{"formula": "CsIO3", "sg": "R3m", "case": "on the lattice of RbIO3", "xc": "HSE06", "mean NN distance [Å]": 2.071, "average distance from the Cs site to its 12 nearest neighbors [Å]": 3.271}